Computed values

WMoP2Cl2 (P-6m2, hexagonal)
functional: DFT (LDA)
ΔH<sub>f</sub>: -0.38 eV/atom

orthorhombic BN (Fmm2), +1.5% isotropic strain within the (010) plane
functional: GFN1-xTB (tight binding)
lowest q = 0 optical phonon frequency ν<sub>opt</sub> (minus sign if imaginary): 649.2 cm^-1

cubic Ga<sub>4</sub>N (Pm-3m)
functional: DFT-r2SCAN
D(E) averaged from about 0.2 eV below to about 0.2 eV above E<sub>F</sub>: 0.490 states/eV per atom

orthorhombic Zn<sub>2</sub>SnO<sub>4</sub> (Pbam)
functional: DFT-r2SCAN
calculated band-gap energy: 1.95 eV

orthorhombic SnPbGe<sub>2</sub> (Pmn2<sub>1</sub>), -2% isotropic strain within the (001) plane
functional: PET-OMat-S (machine-learned potential)
atomic volume: 31.1 Å³ per atom

TiS (P-6m2)
functional: PW91
remark: doubtful: it includes the strain energy of another functional's geometry
ΔH<sub>f</sub>: -1.51 eV/atom
measured: TiS (P63/mmc): formation enthalpy -1.41 eV/atom (298 K)

Al2GaInN4 (Pm, no. 6), strained +4.5% in shear between [001] and [010]
functional: revPBE+D3
calculated band-gap energy: 1.60 eV

ZnGeCl<sub>6</sub>, isolated sheet
functional: DFT-PBEsol
remark: doubtful
electron effective mass m*: 2.55 m_e

ThCo3 (R-3m), +0.5% biaxial strain in the (0001) plane
functional: PET-OMat-S (machine-learned potential)
atomic volume: 14.9 Å³ per atom

tetragonal Tl<sub>2</sub>IBr (P4/mmm)
functional: DFT (LDA)
electron effective mass m*: 0.28 m_e

rhombohedral ScSb<sub>3</sub>Se<sub>4</sub>Te<sub>2</sub> (R3m)
functional: PBE+D3(BJ)
cell parameter a: 4.047 Å
cell parameter along the c axis: 57.37 Å
ρ: 6.008 g/cm^3
mean nearest-neighbour distance: 2.850 Å

orthorhombic CaCuOSe (Pmmm)
functional: DFT-PBEsol
remark: doubtful
D(E) averaged from about 0.2 eV below to about 0.2 eV above E<sub>F</sub>: 0.291 states/eV per atom